Within DFT-r2SCAN, the complex formed by interstitial H and a Mg atom occupying a Zr lattice site (H$_{\mathrm{i}}$–Mg$_{\mathrm{Zr}}$) in monoclinic ZrO$_{2}$ (in its lowest form at each charge) (remark: the pair may not be bound; not checked against measurements) is found to have a transition level (-/3-) above E$_{v}$ of 3.79 eV, a shift per unit pressure of the (-1/-3) defect level measured from the valence band edge, E$_{T}$ − E$_{V}$ of 22 meV/GPa and a pressure coefficient of the depth of the (-1/-3) charge transition level below the conduction band edge of -21 meV/GPa.
Within DFT-HSE06, Zn on Al's site next to a vacancy of N in wurtzite AlN [P63mc] (in its lowest form at each charge) (remark: not checked against measurements) is found to have a double donor level (2+/+) above E$_{v}$ of 1.38 eV, a shift per unit pressure of the (+2/+1) defect level measured from the valence band edge, E$_{T}$ − E$_{V}$ of -29 meV/GPa and a pressure coefficient of the depth of the (+2/+1) charge transition level below the conduction band edge of 73 meV/GPa.
Within r2SCAN with HSE06 band edges, interstitial N (N$_{\mathrm{i}}$) in YAG (Y$_{3}$Al$_{5}$O$_{12}$) [Ia$\bar{3}$d] (remark: a lower state may be missing; the host's gap may be too narrow) is found to have an acceptor level (0/-) above E$_{v}$ of 3.41 eV, an acceptor level (0/-) below E$_{c}$ of 2.84 eV, a transition level (-/3-) above E$_{v}$ of 4.64 eV and a transition level (-/3-) below E$_{c}$ of 1.61 eV.
A W atom occupying a C lattice site (W$_{\mathrm{C}}$) in 4H-SiC [P6$_{3}$mc] (on the 2b site with 4 Si neighbours at a mean 1.88 Å) was studied in G0W0@r2SCAN + r2SCAN relaxation energies (remark: spin-orbit coupling matters here, and is left out; less sure for a partly filled d or f shell; an unsure finite-size correction; the host's gap may be too narrow; not converged with the cell's size; not checked against measurements), where its triple donor level (3+/2+) above E$_{v}$ equals 0.71 eV.
O on Te's site in trigonal Te [P3121] was studied in DD-RSH-CAM (remark: an unsure finite-size correction; a charge may not be stable; spin-orbit coupling matters here, and is left out; this method missed its lab check), where its transition level (0/2-) above E$_{v}$ equals 0.36 eV and its transition level (0/2-) below E$_{c}$ equals 0.09 eV.
Within DD-RSH-CAM, a Sc atom occupying a Hf lattice site (Sc$_{\mathrm{Hf}}$) in monoclinic HfO$_{2}$ [P2$_{1}$/c] (remark: less sure for a partly filled d or f shell; this method missed its lab check) is found to have a triple donor level (3+/2+) above E$_{v}$ of 0.54 eV, a triple donor level (3+/2+) below E$_{c}$ of 6.24 eV, a double donor level (2+/+) above E$_{v}$ of 0.95 eV, a double donor level (2+/+) below E$_{c}$ of 5.83 eV, a transition level (+/-) above E$_{v}$ of 1.64 eV and a transition level (+/-) below E$_{c}$ of 5.15 eV.
Interstitial Ta (Ta$_{\mathrm{i}}$) in alpha-quartz GeO$_{2}$ [P3$_{1}$21] was studied in DFT-HSE06 (remark: a lower state may be missing; spin-orbit coupling matters here, and is left out; less sure for a partly filled d or f shell; a charge may not be stable; the host's gap may be too narrow; the guest may have taken a host atom's site; this method missed its lab check), where its transition level (4+/3+) above E$_{v}$ equals 1.14 eV and its transition level (4+/3+) below E$_{c}$ equals 4.71 eV.
A Pt atom occupying a Hf lattice site (Pt$_{\mathrm{Hf}}$) in ordered Hf$_{0.5}$Zr$_{0.5}$O$_{2}$ [Pc] (net spin 0 μB at charge -2 and 1 μB at charge -3, in a metastable form at charge -2) was studied in DD-r2SCAN (remark: it has rearranged away from the named sites; one charge is never the lowest (negative U)), where its triple acceptor level (2-/3-) above E$_{v}$ equals 4.42 eV and its triple acceptor level (2-/3-) below E$_{c}$ equals 1.92 eV.
Within DFT-HSE06, As on W's site in 2H-WSe2 [P63/mmc] (remark: this method missed its lab check) is found to have an acceptor level (0/-) above E$_{v}$ of 0.56 eV and an acceptor level (0/-) below E$_{c}$ of 0.95 eV.
Within DD-RSH-CAM, Ti on Al's site in Al7BN8 [Cm] (an ordered alloy, on the 4b site with 4 N neighbours at a mean 1.90 Å) (remark: less sure for a partly filled d or f shell; a charge may not be stable; the carriers may be the host's own; this method missed its lab check) is found to have a transition level (2-/4-) above E$_{v}$ of 5.78 eV and a transition level (2-/4-) below E$_{c}$ of 0.13 eV.
Within DFT-HSE06, Au_Mo in free-standing monolayer 2H-MoS$_{2}$ (remark: such values missed their lab check) is found to have an acceptor level (0/-) above E$_{v}$ of 1.55 eV, an acceptor level (0/-) below E$_{c}$ of 0.68 eV, a (0/-1) charge transition level relative to the vacuum level of -4.83 eV, a double acceptor level (-/2-) above E$_{v}$ of 2.53 eV, a double acceptor level (-/2-) below E$_{c}$ of -0.31 eV and a (-1/-2) charge transition level relative to the vacuum level of -3.84 eV.
the Se-vacancy defect in suspended monolayer SnSe with the puckered, black-phosphorus-like structure was studied in r2SCAN+rVV10 (remark: one charge is never the lowest in HSE06 (negative U); an unsure charge correction; such values missed their lab check), where its double acceptor level (-/2-) above E$_{v}$ equals 0.97 eV, its double acceptor level (-/2-) below E$_{c}$ equals 0.42 eV and its (-1/-2) charge transition level relative to the vacuum level equals -3.68 eV.
an extra In atom in amorphous SiO2 of ordinary density, built by bond switching (mean over cells' lowest sites) was studied in PBEsol on r2SCAN geometries (remark: not checked against measurements; the glass is a bond-switching model; inside a band), where its triple donor level (3+/2+) above E$_{v}$ equals -0.43 eV and its double donor level (2+/+) above E$_{v}$ equals -0.40 eV.
Within DFT-r2SCAN, a Pt atom occupying a Si lattice site (Pt$_{\mathrm{Si}}$) in β-Si$_{3}$N$_{4}$ (net spin 1 μB at charge -3 and 0 μB at charge -4) (remark: an unsure charge correction; this method missed its lab check) is found to have a transition level (3-/4-) above E$_{v}$ of 3.64 eV and a transition level (3-/4-) below E$_{c}$ of 1.35 eV.
Within DFT-HSE06, a Pt atom occupying a Ga lattice site (Pt$_{\mathrm{Ga}}$) in InGaZnO$_{4}$ [P2/m] (with its cations ordered, in its lowest form at each charge) (remark: not checked against measurements) is found to have a donor level (+/0) above E$_{v}$ of 1.35 eV, a shift per unit pressure of the (+1/0) defect level measured from the valence band edge, E$_{T}$ − E$_{V}$ of -8 meV/GPa and a pressure coefficient of the depth of the (+1/0) charge transition level below the conduction band edge of 31 meV/GPa.
O_i defect in amorphous In-Ga-Zn oxide, cation ratio In:Ga:Zn = 3:2:1 (mean over sites) was studied in DFT-HSE06 (remark: a learned potential made the glass; not checked against measurements, and a related check on crystals missed), where its transition level (0/2-) above E$_{v}$ equals 1.61 eV.
A Cu atom occupying a Be lattice site (Cu$_{\mathrm{Be}}$) in alpha-BeO was studied in DD-RSH-CAM (remark: less sure for a partly filled d or f shell; the carriers may be the host's own; a charge may not be stable; the host's gap may be too wide; this method missed its lab check), where its double donor level (2+/+) above E$_{v}$ equals 0.78 eV and its double donor level (2+/+) below E$_{c}$ equals 10.90 eV.
Tl_i in CDO (SiCOH), CH3/Si = 2/3 (mean over cells' lowest sites) was studied in HSE06 on r2SCAN geometries (remark: not checked against measurements; the glass is a bond-switching model), where its donor level (+/0) above E$_{v}$ equals 5.33 eV.
Ru on In's site in bixbyite In2O3 [Ia-3] (on the 8a site with 6 O neighbours at a mean 2.18 Å) was studied in DFT-HSE06 (remark: less sure for a partly filled d or f shell; the host's gap may be too narrow), where its double donor level (2+/+) above E$_{v}$ equals 1.33 eV, its double donor level (2+/+) below E$_{c}$ equals 1.28 eV, its donor level (+/0) above E$_{v}$ equals 2.40 eV and its donor level (+/0) below E$_{c}$ equals 0.21 eV.
one N atom replacing one O atom in amorphous In-Zn oxide (In:Zn atomic ratio 1:2) (at an O site originally bonded to Zn at 1.93 Å, Zn at 2.07 Å, Zn at 2.07 Å, Zn at 2.15 Å, Zn at 2.16 Å) was studied in DFT-r2SCAN (remark: a learned potential made the glass; not checked against measurements, and a related check on crystals missed; one site in one model), where its transition level (+/-) above E$_{v}$ equals 0.39 eV.
Within G0W0@r2SCAN + r2SCAN relaxation energies, Si on Zr's site in Pb2ZrTiO6 [R3m] (remark: the host's gap is unsure; the carriers probably lie mostly on the host's atoms; not converged with the cell's size; not checked against measurements) is found to have a transition level (2+/0) above E$_{v}$ of 0.42 eV.
Ir_Pd point defect in a free-standing Cairo-pentagonal PdS$_{2}$ monolayer was studied in dielectric-dependent range-separated hybrid r2SCAN (remark: such values missed their lab check), where its donor level (+/0) above E$_{v}$ equals 0.26 eV, its donor level (+/0) below E$_{c}$ equals 2.50 eV, its (+1/0) charge transition level relative to the vacuum level equals -6.27 eV, its acceptor level (0/-) above E$_{v}$ equals 1.92 eV, its acceptor level (0/-) below E$_{c}$ equals 0.84 eV and its (0/-1) charge transition level relative to the vacuum level equals -4.61 eV.
The complex formed by a Mg-site vacancy and a N atom occupying an O lattice site (V$_{\mathrm{Mg}}$–N$_{\mathrm{O}}$) in MgO (in its lowest form at each charge) was studied in DFT-HSE06 (remark: not checked against measurements), where its double acceptor level (-/2-) above E$_{v}$ equals 2.23 eV, its shift per unit pressure of the (-1/-2) defect level measured from the valence band edge, E$_{T}$ − E$_{V}$ equals 14 meV/GPa and its pressure coefficient of the depth of the (-1/-2) charge transition level below the conduction band edge equals 50 meV/GPa.
K adsorbed on free-standing monolayer 1T-HfS$_{2}$ was studied in r2SCAN+rVV10+SOC (remark: a shallow level, mostly set by the cell's size; depends on the cell's size; such values missed their lab check), where its donor level (+/0) above E$_{v}$ equals 1.35 eV, its donor level (+/0) below E$_{c}$ equals 0.22 eV and its (+1/0) charge transition level relative to the vacuum level equals -5.29 eV.